Simulation summary

[LAK on r2SCAN geometries] Zn2SnO4 (P4122) with 25% of the Sn sites occupied by Ta (3.1×10²¹ cm⁻³), periodic neutral impurities, r2SCAN lattice of the undoped host, spin-orbit coupling neglected (remark: not checked against measurements): centroid of the second-lowest Ta d resonance in the conduction band, measured from the valence band maximum = 4.72 eV, lower edge of the second-lowest Ta d resonance in the conduction band relative to the valence band maximum = 4.26 eV, upper band edge of the 2nd-lowest Ta d level in the CB above the VB edge = 5.10 eV, filling of the second-lowest tantalum d level in the conduction band = 0.0 %, second-lowest Ta d conduction-band level weight on Ta = 67 %